## bare W(110), surface W atom (bonded to 10 W, and to N of the adsorbate; 0.1 Å above the adsorbate-free surface's top heavy atom) beside intact adsorbed NMe3, coverage 0.88 per nm²
PBEsol ΔSCF on r²SCAN+rVV10 geometries results
remark: its lab check passed, but had no case like this
W 4f7/2 XPS peak position on a Fermi-referenced binding-energy scale calibrated with one measured line: 31.33 eV
W 4f7/2 CLS relative to the substrate component: -0.07 eV